Calculated properties

We ran r2SCAN+rVV10 on Ce4Sb3 in I-43d and found that its magnetic moment is 1.0 Bohr magnetons per atom.
We ran DFT-r2SCAN on MoRh3Pt12 in P4/mmm and found that its magnetic moment is 0.2 Bohr magnetons per atom.
We ran r2SCAN+rVV10 on RbTl2Br4 in P2/m and found that its magnetic moment is 0.0 Bohr magnetons per atom.
We ran r2SCAN+U on Mn3TeO6 in R-3 and found that its magnetic moment is 0.0 Bohr magnetons per atom.
When NiFeTa4O12 in Cmmm is calculated with r2SCAN+U, the magnetic moment is 0.0 Bohr magnetons per atom.
When Ca2Mn9O13 in P-1 is calculated with r2SCAN+U, the magnetic moment is 0.0 Bohr magnetons per atom.
We ran r2SCAN+U on NaLiCoO3 in C2/c and found that its magnetic moment is 0.0 Bohr magnetons per atom.
We ran DFT-r2SCAN on Mg2FeIr5Si2 in P4/mbm and found that its magnetic moment is 0.4 Bohr magnetons per atom.
When Li4BiMnO6 in C2 is calculated with r2SCAN+U, the magnetic moment is 0.0 Bohr magnetons per atom.
When Na3BiNp2Se6 in C2/m is calculated with r2SCAN+rVV10, the magnetic moment is 0.0 Bohr magnetons per atom.
When CsGdTe3O8 in R-3 is calculated with DFT-r2SCAN, the magnetic moment is 0.5 Bohr magnetons per atom.
When Mn2Co3IrAl2 in P-4m2 is calculated with DFT-r2SCAN, the magnetic moment is 1.0 Bohr magnetons per atom.